Calculated properties

PET-OMat-S (machine-learned potential) gives monoclinic ZrTi3Si4 in Pm ((001) in-plane biaxial strain of -0.75%) a V/N of 15.6 A^3/atom.

PW91 gives tetragonal lithium calcium germanate (Li2CaGeO4) in I-42m ((001) biaxial strain, ε_∥ = -1.5%, ε_⊥ = 0) an electron effective mass m* of 0.49 m_e.